{"formula": "Sb4O2S2TeSe", "sg": "Cm", "xc": "r²SCAN+D3(BJ)", "a [Å]": 11.53, "lattice parameter b [Å]": 4.101, "c-axis lattice parameter [Å]": 10.39, "ρ_calc [g/cm^3]": 5.496, "average nearest-neighbor distance [Å]": 2.328, "lattice angle β of the conventional cell [deg]": 103.7}